Interstitial Mn in diamond cubic Si [Fd-3m] (charge +1, spin 2, about C3v symmetry, nucleus: Si with 4 Si at 2.34 to 2.35 Å, 4.81 Å from the atom with the most spin, mean of 3 alike) was studied in DFT-HSE06, where its atomic spin population (Voronoi partitioning) equals 0.012 electrons, its site-projected net spin of s character (PAW sphere) equals 0.002 electrons, its p-orbital spin population in the atom's PAW sphere equals 0.005 electrons and its N_d↑ − N_d↓ in the atom's PAW sphere equals 0.001 electrons.